Simulation summary

Calculations on an ultrathin sheet of Sb2SeS2 with MACE-MPA-0 (machine-learned potential) yield an energy of mixing from Sb2Se3 and Sb2S3 as such sheets of 23.27 meV/atom.